Crystal & Space group & System & Method & Remark & Result \\
\hline
C$_{24}$H$_{16}$ & P2$_1$ & external pressure of 2 GPa & rVV10 & without LO-TO splitting & highest optical phonon frequency at Γ 3152 cm-1 \\
ordered AlP$_{0.5}$Sb$_{0.5}$ & Fdd2 & I-4 ordering & DFT (PBEsol) & - & theoretical E$_g$ 1.09 eV \\
K$_2$O$_4$U & I4/mmm & biaxial ε$_∥$ = +3%, (100) plane & DFT (PBEsol) & - & theoretical direct band gap 2.074 eV \\
Fe$_2$NiW & P4/mmm & - & PET-OMat-S (machine-learned potential) & - & bulk modulus B 195 GPa \\